DFT results

[HSE06] Ba3Ga3NbSi2O14 in P321: computed Eg^dir = 5.31 eV, computed Eg^SOC = 5.20 eV
[r2SCAN] Tl5Mg7 in #65, (312) facet: surface energy σ = 0.44 J m-2
[r2SCAN] Hg3Au2Sc3 in #189: computed bandgap = 0.00 eV
[r2SCAN] Ti5Ba2O9 in #123: mean atomic volume = 12.3 A^3/atom
[r2SCAN] RbAlTi3O8 in Cm, (010) surface: surface energy σ = 1.48 J m-2
[HSE06+D3] Ag2HgGeSe2S2 in C2: ΔEf = -0.26 eV atom⁻¹
[r2SCAN] Al3Mn4Ti2 in #164: mean atomic volume = 14.2 A^3/atom
[r2SCAN] L12 AgCu3 in #221, He at an interstitial site (He_i): He–host binding energy for a single guest atom = -2.68 eV, relaxation volume of one He interstitial = 13.4 Å3, change in total magnetic moment of the cell on adding one He atom = 0.00 Bohr magnetons
[r2SCAN] ordered Hf0.5Zr0.5N in #166, Mg at an interstitial site (Mg_i): Mg–host binding energy for a single guest atom = -8.61 eV, insertion voltage for a single Mg atom = -4.30 V, relaxation volume of one Mg interstitial = 17.7 Å3, change in total magnetic moment of the cell on adding one Mg atom = 0.00 Bohr magnetons
[HSE06] ordered Mg0.2Cd0.8S in #156: computed Eg^dir = 2.33 eV, computed Eg^SOC = 2.31 eV
[r2SCAN+U] Mn23BaF48 in #1: density = 4.05 g/cm3, energy relative to the most stable decomposition products = 14 meV atom⁻¹
[a hydrogen-like model (on r2SCAN+rVV10's band mass)] In3AlAs4 in P-43m, interstitial Ag (remark: a hydrogen-like estimate): donor transition level below the conduction band minimum = 0.01 eV, ionization energy of the deepest defect level, measured from the nearer band edge = 0.01 eV